{"formula": "InP", "sg": "F-43m", "case": "Mn migration by the interstitial mechanism, zinc-blende, charge +2, unpaired electrons: 5", "xc": "r²SCAN", "migration barrier (in all three dimensions) [eV]": 1.00}
{"formula": "WS2", "sg": "P63/mmc", "case": "Hf migration by the interstitial mechanism, bulk 2H, charge 0", "xc": "HSE", "remark": "In r2SCAN a form with the displaced host atom further from the guest, or the host further rearranged, lies up to 0.2 eV below the lowest compact form; If the spin changes on the way, to 2 unpaired electrons, the barrier in r2SCAN could be as low as 0.64 eV; If the spin changes on the way, to 2 unpaired electrons, the barrier in HSE06 could be as low as 0.69 eV", "migration barrier (within the (0 0 1) plane) [eV]": 0.83}
{"formula": "ordered In0.75Ga0.25Sb", "sg": "P-43m, No. 215", "case": "interstitial In (In_{i}) diffusion, ion charge: 3, path: the easiest", "xc": "r²SCAN+rVV10 on a learned potential's paths", "migration barrier [eV]": 0.69}
{"formula": "AlN", "sg": "P63mc", "case": "Mn migration by the interstitial mechanism, wurtzite, charge +1", "xc": "HSE", "remark": "The lowest form's or the saddle's largest moves, in the smaller cell and then in HSE06, add up to over 0.8 Å, so HSE06's value is less sure; At the highest saddle the closed shell isn't the lowest electronic state; If the spin changes on the way, to 4 unpaired electrons, the barrier in r2SCAN could be as low as 0.92 eV; If the spin changes on the way, to 4 unpaired electrons, the barrier in HSE06 could be as low as 0.72 eV; If the spin changes on the way, to 2 unpaired electrons, the barrier in r2SCAN in the smaller cell could be as low as 1.69 eV", "migration barrier (within the (0 0 1) plane) [eV]": 3.22}